DFT results

formula & space group & case & functional & remark & result \\
\hline
PuSi$_{2}$ & P6/mmm, #191 & neutral V$_{\mathrm{Si}}$, supercell size: 36 atoms & r2SCAN & not the ground state; doubtful & total spin moment per cell 62.43 μB \\
Mg$_{3}$Se$_{2}$Te & Cc, #9 & As$_{\mathrm{Se}}$ (site 1 of 2), 1/16 substitution & SOGGA & - & total spin moment per cell 1 μB; maximum spin magnetic moment on a single atom 0.273 μB \\
TiCu$_{2}$Li$_{2}$S$_{4}$ & I$\bar{4}$2m, #121 & neutral V$_{\mathrm{Cu}}$, supercell size: 36 atoms & PBEsol & doubtful & total spin moment per cell 0.333 μB; maximum spin magnetic moment on a single atom 0.046 μB \\
GaBiO$_{3}$ & P2$_{1}$/c, #14 & Mg$_{\mathrm{Ga}}$, 1/8 substitution & WC & - & total spin moment per cell 1 μB; maximum spin magnetic moment on a single atom 0.174 μB \\
AgGaSe2O8 & C2/m & neutral Ga vacancy, 48-atom cell & r2SCAN & - & total spin moment per cell 3 μB; maximum spin magnetic moment on a single atom 0.444 μB \\
GaIn$_{3}$P$_{2}$As$_{2}$ & P$\bar{4}$m2, #115 & neutral Ga$_{\mathrm{As}}$ (site 3 of 3), supercell size: 32 atoms & PBEsol+D3(BJ) & doubtful & total spin moment per cell 0.410 μB; maximum spin magnetic moment on a single atom 0.061 μB \\
BSF & Amm2, #38 & neutral Li$_{\mathrm{i}}$, supercell size: 24 atoms & PBEsol & doubtful & total spin moment per cell 0.000 μB; maximum spin magnetic moment on a single atom 0.000 μB \\
TiSiC$_{2}$ & P3m1, #156 & B$_{\mathrm{Si}}$, 1/9 substitution & r²SCANh & doubtful & total spin moment per cell 0.000 μB; maximum spin magnetic moment on a single atom 0.000 μB \\
Mo$_{3}$Ti$_{2}$ & R$\bar{3}$m, #166 & Mo-site vanadium (8-fold site), 1/21 substitution & HSE06 & doubtful & total spin moment per cell 3.286 μB \\
InNaSe$_{2}$ & R$\bar{3}$m, #166 & Hg$_{\mathrm{In}}$, 1/7 substitution & LDA & doubtful: the moment doesn't fit the electron count, so bands are partly filled on this k-mesh & total spin moment per cell 0.631 μB; maximum spin magnetic moment on a single atom 0.070 μB \\
rock-salt ZnO & Fm-3m & N substituting for O, 25% N & r2SCAN & doubtful: the moment doesn't fit the electron count, so bands are partly filled on this k-mesh & total spin moment per cell 0.731 μB; maximum spin magnetic moment on a single atom 0.297 μB \\
AuKO$_{2}$ & Cmcm, #63 & neutral V$_{\mathrm{K}}$, supercell size: 48 atoms & r²SCAN+D3(BJ) & - & total spin moment per cell 1 μB; maximum spin magnetic moment on a single atom 0.043 μB \\